{"compound": "ReCl6", "space_group": "R-3", "method": "DFT-LDA", "density of electronic states g(E) within roughly 0.2 eV on either side of the Fermi level [states/eV per atom]": 0.742, "highest spin magnetic moment among all atomic sites [μ_B]": 0.000}